- ZrFeLi3N3 (space group R3m): DFT (r2SCAN) total magnetic moment per atom 0.00 Bohr magnetons per atom
- TcSnBa2O6 (space group Fm-3m): DFT (r2SCAN) ΔE_f -2.40 eV atom⁻¹
- RbAgCuS2 (space group I-4m2): DFT (r2SCAN) total magnetic moment per atom 0.00 Bohr magnetons per atom
- SeI2 (space group P4_2/mnm): hybrid DFT (HSE06) theoretical E_g^dir 1.67 eV
- HeNiF3 (space group Fm-3m): r²SCAN+U ΔE_f -1.40 eV atom⁻¹
- Pt3K2 (space group P6_3/mmc): r²SCAN+rVV10 atomic volume 24.1 Å³ per atom
- Be2PtK (space group R-3m): r²SCAN+rVV10 mass density 5.36 g/cm3, energy relative to the most stable decomposition products 202 meV per atom, cohesive energy (E_coh) 3.97 eV atom⁻¹, Fermi-level density of states 0.36 per eV per atom
- Cs3Mo2Cl9 (space group R3m): r²SCAN+U+rVV10 ΔE_f -1.82 eV atom⁻¹
- WCs2O4 (space group Fd-3m): r²SCAN+rVV10 mass density 5.52 g/cm3, energy relative to the most stable decomposition products 77 meV per atom, cohesive energy (E_coh) 5.38 eV atom⁻¹
- NaMnO5P (space group C2/c): DFT (r2SCAN) total magnetic moment per atom 0.00 Bohr magnetons per atom
- HfO2 (space group P-3m1): vdW-DF3-opt2 total magnetic moment per atom 0.00 Bohr magnetons per atom
- Hf5Lu2Ba5O18 (space group Pm): hybrid DFT (HSE06) theoretical E_g^dir 5.04 eV, mass density 8.56 g/cm3, energy relative to the most stable decomposition products 43 meV per atom
- NaOCN (space group P2_12_12_1): DFT (PBE) atomic volume 17.3 Å³ per atom
- LiMgGa2 (space group I4/mmm): DFT (r2SCAN) ΔE_f -0.23 eV atom⁻¹
- KB2H7 (space group Pbca): DFT (r2SCAN) atomic volume 10.8 Å³ per atom
- NiCaGe (space group P2_13): DFT (r2SCAN) atomic volume 19.9 Å³ per atom